Computed values

wurtzite Al$_{0.86}$B$_{0.14}$N(0001) capacitor with Ti(0001) electrodes under short-circuit boundary conditions, 8 cation planes thick, ordered alloy with zigzag chains of the rarer cation, hcp Ti strained to fit the film, single domain, at the interface that the polarization points toward | r2SCAN+rVV10 (remark: not checked against measurements; an electrode reconstructed; an interface reacted; the film reconstructed here) | number of contacts from film Al to electrode Ti, normalized by interface area 32.3 per nm² | shortest contact distance between film Al and electrode Ti atoms 2.67 Å | avg. contact length, film Al to electrode Ti 2.85 Å